{"compound": "ordered AlP0.5As0.5", "space_group": "P-4m2", "system": "neutral As vacancy (VAs), supercell of 64 atoms", "method": "HSE06", "remark": "doubtful", "calculated widest DOS gap near the Fermi level EF [eV]": 0.631}
{"compound": "CdZnIn4O8", "space_group": "I-4m2", "method": "revPBE", "calculated widest DOS gap near the Fermi level EF [eV]": 1.329, "calculated energy separation between the highest filled and lowest empty states [eV]": 1.329}
{"compound": "ZnSiCl6", "space_group": "R-3", "system": "neutral Si-on-Zn antisite (SiZn), supercell of 32 atoms", "method": "HSE06@PBE", "calculated widest DOS gap near the Fermi level EF [eV]": 2.644, "calculated energy separation between the highest filled and lowest empty states [eV]": 2.644}
{"compound": "K4CdAs2", "space_group": "R-3m", "system": "Sr dopant on a K site (SrK) (10-fold site), 1 out of 16", "method": "LDA", "calculated widest DOS gap near the Fermi level EF [eV]": 0.445, "calculated energy separation between the highest filled and lowest empty states [eV]": 0.000}